First-principles data

Task: estimate the HSE06 result for an iron–phosphorus defect pair (Fe$_{\mathrm{Ga}}$–P$_{\mathrm{N}}$) in GaN (charge +1, spin 2, about C3v symmetry, nucleus: Ga with 4 N at 1.96 Å, 5.58 Å from the atom with the most spin) (remark: may be spin-contaminated; the isotropic part lacks core polarization).
Answer: ⁶⁹Ga principal hyperfine coupling constant (smallest in magnitude) -1.51 MHz, ⁶⁹Ga A-tensor eigenvalue of intermediate magnitude -1.73 MHz and principal value of A(⁶⁹Ga) with the greatest magnitude -1.73 MHz

Task: estimate the HSE06 result for a gallium–nitrogen defect pair (Ga$_{\mathrm{As}}$–N$_{\mathrm{As}}$) in GaAs (charge 0, spin 1, about Cs symmetry, nucleus: Ga with 3 As at 2.44 to 2.45 Å and 1 Ga at 2.59 Å, 2.59 Å from the atom with the most spin, mean of 2 alike) (remark: the ground state is unsure; the isotropic part lacks core polarization).
Answer: ⁶⁹Ga principal hyperfine coupling constant (smallest in magnitude) 133 MHz, ⁶⁹Ga A-tensor eigenvalue of intermediate magnitude 134 MHz and principal value of A(⁶⁹Ga) with the greatest magnitude 242 MHz

Q: What does HSE06 give for an iron–zinc defect pair (Fe$_{\mathrm{Ga}}$–Zn$_{\mathrm{Ga}}$) in beta-Ga$_2$O$_3$ in C2/m (charge 0, spin 2, on the Ga site with 4 O at a mean 1.84 Å and the Ga site with 6 O at a mean 2.00 Å, about C1 symmetry, nucleus: Ga with 6 O at 1.92 to 2.06 Å, 3.07 Å from the atom with the most spin) (remark: the isotropic part lacks core polarization)?
A: The ⁶⁹Ga principal hyperfine coupling constant (smallest in magnitude) is 9.08 MHz, the ⁶⁹Ga A-tensor eigenvalue of intermediate magnitude is 9.15 MHz and the principal value of A(⁶⁹Ga) with the greatest magnitude is 12.5 MHz.